Relaxed structures from a DFT study of interstitial O near the interface of HfO2/SiO2 on Si(001)

They can include metastable forms and reference structures, such as a clean host or a free molecule. Learned potentials proposed many of the starting structures, and made any amorphous part.

A periodic cell (H4Hf33O131Si122, charge -2), relaxed in HSE06:
290
Lattice="10.8885 0 0 0 10.8885 0 1.0762 -0.3654 37.9438" pbc="T T T"
O 2.866 2.716 0.215
Si 4.044 3.84 0.296
O 8.327 8.108 0.255
Si 9.475 9.255 0.255
Si 1.607 1.713 0.442
Si 2.018 7.044 0.365
Si 4.12 9.386 0.434
Si 7.208 6.963 0.503
Si 7.518 1.782 0.578
Si 9.188 3.561 0.629
Si 0.256 8.138 1.537
Si 2.843 0.043 1.634
Si 8.503 0.007 1.715
Si 5.687 2.773 1.664
Si 3.039 5.458 1.716
Si 8.316 5.375 1.805
Si 5.645 8.187 1.753
Si 0.111 2.75 1.869
Si 4.287 1.371 2.985
Si 9.799 6.787 2.991
Si 1.539 9.517 3
Si 7.05 9.566 3.046
Si 1.574 4.153 3.067
Si 4.35 6.794 3.129
Si 9.792 1.28 3.199
Si 6.936 4.095 3.165
Si 5.644 0.018 4.382
Si 2.939 2.734 4.372
Si 8.36 2.696 4.438
Si 0.225 5.482 4.434
Si 2.922 8.179 4.383
Si 8.418 8.157 4.362
Si 5.653 5.46 4.533
Si 0.269 10.824 4.492
Si 1.617 1.365 5.779
Si 6.992 1.355 5.778
Si 4.259 4.074 5.797
Si 9.745 4.083 5.765
Si 1.577 6.837 5.776
Si 7.07 6.829 5.795
Si 4.296 9.534 5.755
Si 9.745 9.488 5.789
Si 2.963 0.011 7.147
Si 8.373 -0.012 7.104
Si 0.224 2.72 7.12
Si 5.646 2.723 7.127
Si 8.404 5.441 7.15
Si 2.919 5.465 7.126
Si 5.673 8.183 7.125
Si 0.215 8.15 7.153
Si 4.324 1.373 8.51
Si 9.726 1.354 8.462
Si 1.57 4.107 8.478
Si 7.008 4.076 8.482
Si 4.305 6.803 8.478
Si 9.753 6.798 8.523
Si 1.58 9.522 8.482
Si 7.038 9.538 8.491
Si 5.703 0.019 9.85
Si 11.066 -0.028 9.81
Si 8.355 2.7 9.833
Si 2.965 2.78 9.819
Si 5.658 5.438 9.844
Si 2.962 8.177 9.837
Si 11.106 5.434 9.868
Si 8.375 8.166 9.861
Si 1.572 1.374 11.05
Si 9.688 4.078 11.175
Si 1.597 6.815 11.191
Si 6.996 6.806 11.207
Si 4.364 9.533 11.178
Si 9.714 9.529 11.242
Si 7.032 1.354 11.268
Si 4.328 4.099 11.255
Si 2.98 0.086 12.379
Si 11.067 2.647 12.402
Si 11.122 8.168 12.547
Si 5.684 2.723 12.642
Si 8.343 5.448 12.559
Si 2.978 5.516 12.578
Si 5.686 8.177 12.607
Si 8.334 -0.048 12.666
Si 1.538 4.039 13.667
Si 1.682 9.601 13.71
Si 4.284 1.309 13.917
Si 9.791 1.313 13.89
Si 9.743 6.812 13.895
Si 7.016 4.11 14.018
Si 4.263 6.92 14.024
Si 7.007 9.475 14.125
Si 2.622 2.526 15.043
Si 10.946 5.176 15.032
Si 0.563 0.174 15.124
Si 8.734 2.942 15.166
Si 3.281 8.77 15.198
Si 5.101 10.391 15.215
Si 5.855 5.767 15.296
Si 8.259 7.849 15.426
O 1.563 1.391 15.536
O 9.85 4.072 15.591
O 7.082 6.762 15.689
H 0.852 5.792 16.112
O 3.01 3.359 16.367
O 8.22 2.151 16.487
O 11.206 10.243 16.509
H 5.391 -0.068 16.61
O 2.472 8.652 16.633
O 5.112 5.453 16.694
O 8.936 8.111 16.886
Si 1.292 9.38 17.514
O 6.474 3.551 17.696
Si 2.582 3.415 17.939
O 10.072 5.954 17.927
Si 7.862 2.751 17.966
O 1.073 4.034 18.066
Si 5.343 4.649 18.083
Si 9.786 7.53 18.168
O 11.218 8.283 18.19
O 9.217 3.546 18.389
O 2.655 1.927 18.519
O 3.852 4.212 18.57
Si 10.495 4.542 18.635
O 1.983 10.31 18.619
O 7.449 1.617 18.992
O 6.04 5.488 19.252
Si 2.062 0.79 19.496
O 8.963 7.755 19.547
O 11.435 1.265 19.827
O 6.608 10.198 19.924
O 4.239 8.059 19.998
Si 7.516 0.596 20.25
O 10.655 4.765 20.199
O 9.115 0.279 20.377
O 2.919 0.631 20.834
Si 6.363 5.157 20.814
Si 10.387 1.017 21.016
O 7.782 4.447 21.078
Hf 5.766 8.822 21.109
Si 3.311 7.511 21.23
Si 9.064 7.983 21.169
O 3.241 5.883 21.293
O 5.203 4.176 21.393
O 6.332 6.616 21.508
O 1.849 8.086 21.503
O 7.104 1.253 21.65
O 10.283 8.864 21.57
O 10.047 2.41 21.845
Hf 9.65 4.469 21.837
O 7.712 8.561 21.899
Si 3.778 4.553 22.04
O 9.209 6.558 21.989
O 2.767 3.304 22.102
O 11.042 0.228 22.268
O 4.296 8.141 22.376
O 5.228 10.397 22.546
Hf 3.188 1.006 22.774
Hf 0.852 9.123 22.87
O 11.254 4.879 23.104
Hf 7.503 6.688 23.317
O 2.603 10.017 23.318
Hf 6.509 0.863 23.497
O 1.603 1.857 23.643
O 4.855 2.026 23.589
O 3.746 4.835 23.684
O 6.442 5.043 23.836
Hf 10.447 1.556 23.886
O 8.843 4.886 23.927
O 8.403 2.033 23.99
Hf 1.854 3.885 24.07
O 5.968 7.628 24.225
Hf 4.44 9.143 24.194
O 11.54 7.803 24.418
O 3.434 7.307 24.461
O 10.616 -0.193 24.734
Hf 10.425 6.07 24.69
O 8.756 7.462 24.761
O 6.268 10.166 24.846
Hf 7.479 3.632 24.995
Hf 4.969 5.969 24.984
O 3.705 0.386 25.115
O 10.996 3.097 25.184
O 6.552 1.683 25.515
O 1.341 5.511 25.475
Hf 4.515 2.232 25.706
O 2.7 3.09 25.817
O 5.558 4.025 25.923
Hf 2.204 7.333 25.998
O 3.794 8.89 26.243
O 6.7 6.279 26.371
O 8.631 9.789 26.503
O 3.758 5.965 26.601
O 9.772 6.024 26.592
Hf 6.859 -0.233 26.701
Hf 8.292 7.59 26.74
Hf 10.548 10.497 26.729
O 1.247 9.148 26.842
O 1.436 0.859 26.875
O 7.95 3.755 26.916
O 9.924 1.521 27.033
Hf 3.028 10.549 26.952
Hf 0.911 2.794 27.06
O 4.654 0.994 27.394
O 6.552 8.846 27.57
Hf 6.479 4.941 27.885
O 9.946 7.926 28.036
O 1.957 6.95 28.142
O 7.244 1.144 28.168
O 10.369 3.932 28.2
O 2.217 3.791 28.327
Hf 8.852 2.513 28.365
O 4.885 3.702 28.503
Hf 3.351 5.498 28.524
O 8.012 6.146 28.58
Hf 9.937 5.879 28.712
O 5.199 6.422 28.896
O 2.68 9.788 28.92
O 10.586 10.35 28.856
Hf 11.682 8.532 28.953
Hf 5.572 1.898 29.173
O 0.881 1.881 29.442
O 7.263 3.45 29.423
Hf 5.763 8.356 29.363
O 5.36 10.476 29.632
O 3.722 1.518 29.948
O 11.02 6.943 30.131
Hf 2.335 2.967 30.201
O 9.207 1.846 30.276
O 2.858 5.087 30.426
O 7.354 8.242 30.395
Hf 3.581 10.374 30.533
Hf 10.853 0.479 30.567
O 9.518 4.59 30.817
O 4.402 8.488 30.91
O 11.738 9.351 30.892
O 5.839 2.472 31.272
Hf 7.899 3.215 31.38
O 1.939 0.811 31.645
O 1.059 3.661 31.714
Si 10.572 4.458 32.011
Si 7.692 8.418 31.954
O 3.494 3.372 32.109
O 7.074 4.905 32.123
Hf 11.132 7.838 32.102
O 9.145 7.851 32.234
O 9.868 0.102 32.308
O 2.379 7.196 32.273
O 7.445 9.957 32.365
Si 4.815 2.579 32.529
Hf 2.488 5.164 32.462
O 11.221 5.791 32.638
O 7.809 1.719 32.691
O 3.216 9.822 32.75
O 6.499 7.584 32.778
Si 8.405 0.254 32.945
O 4.24 1.113 32.95
Hf 4.049 7.937 32.929
Si 2.736 0.452 33.021
O 4.734 5.938 32.98
Si 6.379 5.935 33.108
O 9.808 3.563 33.162
O 5.422 3.287 33.879
O 11.189 8.678 33.935
O 1.922 0.765 34.355
O 2.428 5.197 34.448
O 7.192 5.839 34.534
O 8.269 0.061 34.58
Si 10 3.421 34.793
O 3.428 7.621 34.831
O 11.518 2.864 35.177
O 8.815 2.491 35.349
O 9.273 7.439 35.295
O 3.491 2.506 35.408
Si 5.112 2.771 35.392
O 9.629 4.886 35.366
Si 2.459 6.461 35.434
Si 10.769 8.116 35.361
Si 1.962 1.926 35.481
Si 8.484 6.044 35.494
Si 7.82 1.23 35.583
O 6.209 1.562 35.571
O 11.849 6.992 35.786
O 5.435 3.776 36.649
O 10.797 9.206 36.616
O 2.894 5.894 36.913
O 1.881 1.223 36.951
O 7.851 6 37
O 8.142 0.758 37.097
H 5.845 9.596 37.172
H 10.765 3.632 37.259
O 4.107 7.894 37.923

A periodic cell (H4Hf33O131Si122, charge -1, net moment 1 μB), relaxed in HSE06:
290
Lattice="10.8885 0 0 0 10.8885 0 1.0762 -0.3654 37.9438" pbc="T T T"
O 2.864 2.723 0.24
Si 9.476 9.257 0.243
Si 4.044 3.844 0.285
Si 2.02 7.042 0.349
O 8.329 8.112 0.279
Si 1.605 1.715 0.434
Si 4.124 9.39 0.422
Si 7.209 6.963 0.493
Si 7.521 1.785 0.563
Si 9.193 3.565 0.617
Si 0.259 8.139 1.539
Si 2.848 0.046 1.633
Si 8.503 0.011 1.715
Si 5.691 2.775 1.665
Si 3.038 5.46 1.719
Si 8.32 5.374 1.805
Si 5.646 8.191 1.752
Si 0.108 2.753 1.871
Si 4.29 1.374 2.978
Si 9.801 6.788 2.984
Si 1.541 9.52 2.994
Si 7.052 9.568 3.039
Si 1.575 4.154 3.061
Si 4.35 6.798 3.123
Si 9.791 1.284 3.197
Si 6.939 4.097 3.161
Si 5.647 0.022 4.383
Si 2.941 2.735 4.375
Si 8.36 2.7 4.443
Si 0.225 5.483 4.436
Si 2.923 8.184 4.387
Si 8.419 8.158 4.363
Si 5.653 5.462 4.533
Si 0.27 10.825 4.493
Si 1.617 1.366 5.777
Si 6.993 1.356 5.777
Si 4.261 4.077 5.795
Si 9.746 4.086 5.765
Si 1.579 6.837 5.773
Si 7.07 6.83 5.791
Si 4.299 9.538 5.752
Si 9.747 9.488 5.786
Si 8.375 -0.012 7.108
Si 0.226 2.721 7.124
Si 5.647 2.725 7.132
Si 2.92 5.466 7.13
Si 5.675 8.185 7.129
Si 2.964 0.013 7.15
Si 8.403 5.443 7.154
Si 0.216 8.151 7.157
Si 4.324 1.375 8.509
Si 9.727 1.355 8.462
Si 1.572 4.108 8.479
Si 7.01 4.078 8.483
Si 4.308 6.804 8.477
Si 9.753 6.8 8.522
Si 1.582 9.524 8.481
Si 7.038 9.539 8.491
Si 11.068 -0.027 9.816
Si 8.356 2.7 9.841
Si 2.966 2.78 9.827
Si 2.964 8.179 9.842
Si 5.704 0.02 9.856
Si 5.66 5.44 9.852
Si 11.107 5.436 9.872
Si 8.376 8.166 9.868
Si 1.574 1.372 11.052
Si 9.69 4.081 11.176
Si 1.598 6.817 11.191
Si 6.997 6.808 11.21
Si 4.366 9.531 11.178
Si 9.715 9.53 11.244
Si 7.033 1.355 11.27
Si 4.329 4.099 11.258
Si 2.981 0.086 12.393
Si 11.069 2.648 12.414
Si 8.345 5.447 12.572
Si 2.978 5.518 12.584
Si 5.688 8.179 12.619
Si 11.122 8.166 12.554
Si 8.334 -0.05 12.674
Si 5.685 2.723 12.652
Si 1.538 4.044 13.67
Si 1.684 9.595 13.713
Si 4.287 1.308 13.925
Si 9.793 1.309 13.889
Si 9.746 6.811 13.9
Si 7.018 4.109 14.023
Si 4.259 6.923 14.025
Si 7.008 9.477 14.132
Si 10.952 5.178 15.05
Si 0.565 0.17 15.14
Si 2.622 2.532 15.054
Si 8.736 2.936 15.183
Si 3.282 8.772 15.217
Si 5.106 10.397 15.233
Si 5.853 5.768 15.311
Si 8.264 7.849 15.439
O 1.562 1.391 15.525
O 9.855 4.067 15.583
O 7.083 6.762 15.676
H 0.861 5.793 16.126
O 3.007 3.365 16.37
O 8.22 2.142 16.492
O 11.211 10.235 16.514
H 5.402 -0.062 16.626
O 2.47 8.646 16.64
O 5.103 5.465 16.7
O 8.941 8.11 16.889
Si 1.294 9.374 17.534
O 6.48 3.566 17.666
O 10.072 5.948 17.914
Si 7.856 2.755 17.974
Si 2.581 3.414 17.951
O 1.072 4.034 18.063
Si 5.346 4.651 18.09
Si 9.786 7.52 18.18
O 11.218 8.275 18.193
O 9.218 3.544 18.378
O 2.655 1.92 18.51
O 3.856 4.209 18.57
Si 10.494 4.541 18.642
O 1.987 10.31 18.622
O 7.422 1.632 18.997
O 6.048 5.486 19.251
Si 2.067 0.792 19.506
O 8.954 7.743 19.545
O 11.439 1.269 19.826
O 6.609 10.198 19.911
O 4.244 8.059 19.991
Si 7.512 0.596 20.248
O 10.653 4.772 20.199
O 9.116 0.292 20.348
O 2.928 0.632 20.835
Si 6.366 5.157 20.819
Si 10.384 1.02 21.011
O 7.785 4.445 21.07
Hf 5.767 8.826 21.11
Si 3.314 7.509 21.222
Si 9.063 7.983 21.171
O 3.244 5.881 21.282
O 5.205 4.176 21.388
O 6.337 6.619 21.505
O 1.851 8.084 21.488
O 10.289 8.864 21.544
O 7.11 1.245 21.651
O 10.045 2.413 21.837
Hf 9.648 4.469 21.846
O 7.713 8.568 21.897
Si 3.779 4.553 22.037
O 9.208 6.56 21.99
O 2.768 3.304 22.097
O 11.031 0.226 22.263
O 4.296 8.137 22.37
O 5.232 10.393 22.542
Hf 3.188 1.008 22.783
Hf 0.852 9.119 22.858
O 11.255 4.882 23.099
Hf 7.502 6.692 23.32
O 2.599 10.014 23.309
Hf 6.511 0.862 23.5
O 1.598 1.858 23.636
O 4.857 2.027 23.587
O 3.746 4.837 23.678
O 6.442 5.045 23.832
Hf 10.442 1.555 23.884
O 8.843 4.886 23.922
O 8.4 2.035 23.985
Hf 1.853 3.886 24.066
O 5.966 7.63 24.222
Hf 4.437 9.14 24.189
O 11.539 7.803 24.407
O 3.433 7.306 24.456
O 10.611 -0.191 24.731
Hf 10.424 6.071 24.687
O 8.757 7.463 24.759
O 6.26 10.167 24.847
Hf 7.476 3.632 24.994
Hf 4.968 5.969 24.981
O 3.695 0.392 25.104
O 10.992 3.1 25.178
O 6.552 1.684 25.515
O 1.34 5.512 25.471
Hf 4.514 2.234 25.705
O 2.698 3.09 25.811
O 5.556 4.026 25.918
Hf 2.203 7.335 25.992
O 3.791 8.892 26.235
O 6.699 6.277 26.367
O 8.626 9.789 26.5
O 3.756 5.967 26.598
O 9.77 6.022 26.588
Hf 6.854 -0.235 26.701
Hf 8.289 7.591 26.738
Hf 10.543 10.498 26.725
O 1.242 9.148 26.836
O 1.431 0.861 26.873
O 7.947 3.754 26.916
Hf 3.022 10.551 26.943
O 9.92 1.523 27.028
Hf 0.906 2.796 27.053
O 4.65 0.991 27.389
O 6.551 8.841 27.569
Hf 6.476 4.941 27.883
O 9.943 7.925 28.031
O 1.95 6.947 28.137
O 7.24 1.142 28.167
O 10.366 3.93 28.2
O 2.214 3.789 28.324
Hf 8.848 2.511 28.362
O 4.882 3.698 28.498
Hf 3.347 5.497 28.518
O 8.01 6.144 28.578
Hf 9.935 5.878 28.704
O 5.195 6.42 28.895
Hf 11.681 8.532 28.945
O 2.676 9.785 28.911
O 10.583 10.349 28.854
Hf 5.568 1.896 29.169
O 0.877 1.88 29.446
O 7.258 3.448 29.422
Hf 5.762 8.353 29.36
O 5.353 10.468 29.626
O 3.719 1.514 29.949
O 11.015 6.945 30.13
Hf 2.333 2.965 30.197
O 9.2 1.841 30.276
O 2.853 5.089 30.424
O 7.353 8.242 30.395
Hf 3.573 10.369 30.525
Hf 10.848 0.477 30.564
O 9.515 4.582 30.823
O 4.398 8.483 30.91
O 11.742 9.35 30.887
O 5.84 2.463 31.273
Hf 7.896 3.21 31.374
O 1.94 0.808 31.648
O 1.06 3.659 31.715
Si 10.573 4.454 32.012
Si 7.691 8.419 31.953
O 3.496 3.374 32.106
O 7.073 4.899 32.127
Hf 11.129 7.835 32.088
O 9.143 7.854 32.241
O 9.868 0.098 32.31
O 2.377 7.196 32.275
O 7.441 9.958 32.368
Si 4.814 2.578 32.524
Hf 2.487 5.163 32.453
O 11.219 5.79 32.638
O 7.812 1.723 32.704
O 6.498 7.583 32.778
O 3.222 9.822 32.755
Si 8.405 0.253 32.941
Hf 4.051 7.938 32.919
Si 2.738 0.45 33.02
O 4.238 1.119 32.967
O 4.733 5.937 32.982
Si 6.377 5.934 33.103
O 9.816 3.56 33.171
O 5.421 3.289 33.877
O 11.196 8.672 33.933
O 1.923 0.764 34.358
O 2.421 5.191 34.448
O 7.192 5.839 34.535
O 8.272 0.057 34.582
Si 10.003 3.42 34.795
O 3.432 7.62 34.836
O 11.519 2.865 35.193
O 9.277 7.438 35.307
O 3.493 2.505 35.426
O 8.823 2.489 35.367
Si 5.113 2.77 35.382
O 9.63 4.883 35.378
Si 2.461 6.46 35.423
Si 10.775 8.111 35.353
Si 1.963 1.926 35.476
Si 8.486 6.042 35.485
Si 7.822 1.23 35.575
O 6.212 1.566 35.578
O 11.855 6.996 35.804
O 5.434 3.777 36.648
O 10.795 9.207 36.613
O 2.899 5.888 36.909
O 1.881 1.222 36.954
O 7.851 6.001 37
O 8.135 0.752 37.097
H 5.846 9.599 37.161
H 10.786 3.649 37.26
O 4.109 7.896 37.932
